Computed values

* IrGaLi₄O₆ (space group C2): HSE06 computed band gap 1.41 eV
* LaRhBi2 (space group P4/nmm): HSE06 computed band gap 0.00 eV